Ru(0001), with a quarter layer of O in hcp hollows (2×2), N atom (in FN; bonded to F, and to 3 Ru of the surface) of reacted NF3 (split into FN (on Ru) and 2 × F (on Ru)), coverage 0.99 per nm²; r2SCAN+rVV10 (remark: other products may be lower); r(N-F) 1.40 Å; minimum adsorbate–substrate bond length d(N–Ru) 1.97 Å; max. N-Ru bond length (adsorbate-substrate) 1.99 Å; height z (z = 0 at the top heavy atom of the adsorbate-free surface) 0.1 Å